Calculated properties

Cu(111) (clean surface), ordered monolayer of the phosphonic acid C6H2F5O3P (R-PO(OH)2 → RPO3H* + ½ H2, R = pentafluorophenyl), 3.64 molecules per nm², 2 per cell / optB88-vdW on rev-vdW-DF2 geometries (remark: this kind of calculation missed its lab check; such changes were mostly too negative; noisy by about 0.05 eV) / change in work function on coating 0.31 eV
gas-phase ion-pair formation e⁻ + BMe2(OCH2CF3) → BMe(OCH2CF3)⁺ + CH3⁻ + e⁻ / CCSD(T)//ωB97X-D3(BJ) (remark: not checked against measurements) / thermochemical threshold energy at 0 K 10.51 eV
atomic argon (one atom) on freestanding 1L 1H-MoSe2 with one vacancy in the top Se sublayer, in its physisorption well on the upper side / r²SCAN+rVV10 / height above the sheet's mid-plane 4.11 Å / lateral distance from the defect's centre 0.00 Å / Bader charge of Ar -0.02 e / shortest distance from the guest Ar to the sheet's Se 3.97 Å / largest displacement of an atom of the sheet 0.00 Å / net spin moment 0.00 μB
polar orthorhombic (Pca21) ZrO2 with Sc on 3.12% of the cation sites and Cl on 1.56% of the anion sites, stress-free, one quasi-random Zr31ScO63Cl cell, uniform polarization reversal with the polar and spacer layers swapping roles / r²SCAN+rVV10 (remark: the band's highest image may be no saddle; another path to the same state is lower) / volume per cation site (at the transition state) 36.85 Å³ / computed band gap (at the transition state) 4.94 eV
monoclinic hafnium dioxide, defect pair of a La substitutional on Hf and a Ta substitutional on Hf, charge +1, spin 1/2, about C1 symmetry, nucleus: Ta with 7 O at 1.89 to 2.23 Å, part of the defect, 3.91 Å from the atom with the most spin / PBEsol on HSE06 geometries (remark: transition-metal guests' couplings missed their lab check; the isotropic part lacks core polarization) / axial ¹⁸¹Ta hyperfine coupling b (A∥ = a + 2b) 0.06 MHz
AlN (aluminium nitride), Mg substitutional on Al, net spin 1 μB at charge 0 and 0 μB at charge -1 / HSE06 + one-dimensional multiphonon theory (remark: from an extrapolated curve; near or past the s-wave limit, so it only shows fast capture; such values missed their lab check badly, and real capture can be far faster) / direct multiphonon capture cross-section at 300 K (hole capture at charge -1) 1.7e-12 cm² / direct multiphonon capture cross-section at 150 K (hole capture at charge -1) 3.4e-12 cm² / direct multiphonon capture cross-section at 450 K (hole capture at charge -1) 1.1e-12 cm² / direct multiphonon capture coefficient at 300 K (hole capture at charge -1) 1.6e-05 cm³/s / activation energy of the capture cross-section near 300 K (hole capture at charge -1) -0.03 eV
aqueous reaction Si(OH)3-NH2 + HF2⁻ (Si–N scission, SiN_x cluster model), 1 further explicit water, etchant at 1 mol/L, associative path / ωB97M-V/SMD//B3LYP-D4 (remark: this method missed its lab check; the change with temperature is unreliable; with so few waters the barrier may be far off; ωB97M-V's Si-N barriers are far below those from measured etch rates) / Gibbs energy barrier at 80 °C (largest rise from the reactants or any minimum reached first) 57.3 kJ/mol / log10 of the Eyring rate per bond in s⁻¹ (80 °C, 1 mol/L of etchant) 4.4
SiMe3Cl adsorbed on α-quartz SiO2(10-10) with 7.6 vicinal silanols per nm², coverage 0.76 per nm², intact / HSE06-D3//r²SCAN+rVV10 (remark: the same calculation in r2SCAN+rVV10 missed its lab check) / adsorption energy (negative if bound) -0.49 eV
single Ta adatom at a square-microfacet (A-type) step on the Re(0001) surface / DFT (PBEsol) (remark: the same calculation in r2SCAN+rVV10 missed its lab check on metal adatoms) / adsorption energy at the step's foot, from the free atom (negative if bound) -9.310 eV
freestanding Hf0.5Zr0.5O2 membrane with (101) faces and 6 cation layers, derived from the tetragonal P42/nmc polymorph, indexed on a 3.6 × 3.6 × 5.2 Å cell, Hf and Zr in alternate planes, bare, doped with 1 Y for Hf and 1 interstitial H per 45 Å² cell, dopants in the outermost cation layer / r²SCAN+rVV10 (remark: not checked against measurements; the k-mesh can miss a band edge) / ionisation energy (face near the dopants) 5.80 eV / ionisation energy (far face) 7.15 eV / electron affinity (face near the dopants) 1.44 eV / electron affinity (far face) 2.79 eV / computed band gap (counting any surface states) 4.36 eV
BN (boron nitride) [F-43m], interstitial Cr atom, in the lowest form on its migration path / DFT (PBEsol) (remark: not checked against measurements) / relaxation volume (charge +2, Fermi level at the valence band top) 16.7 Å³ / relaxation volume (charge +2, Fermi level at the conduction band bottom) 17.6 Å³
metathesis reaction WH2Br3 + SiH4 → WH3Br2 + SiH3Br in the gas phase / ωB97M-V//ωB97X-D3(BJ) (remark: not checked against measurements; strong spin-orbit coupling is left out) / reaction enthalpy at 298 K 27.6 kJ/mol / Gibbs energy of reaction at 100 °C and 1 bar 22.7 kJ/mol / Gibbs energy of reaction at 200 °C and 1 bar 20.7 kJ/mol / Gibbs energy of reaction at 300 °C and 1 bar 18.5 kJ/mol / Gibbs energy of reaction at 400 °C and 1 bar 16.3 kJ/mol